At the HSE06 with spin-orbit coupling level, PdSiS3 (C2/m) shows an E_g,dir − E_g (HSE06+SOC) of 0.29 eV and an E_g(HSE06) − E_g(HSE06+SOC) of 0.00 eV.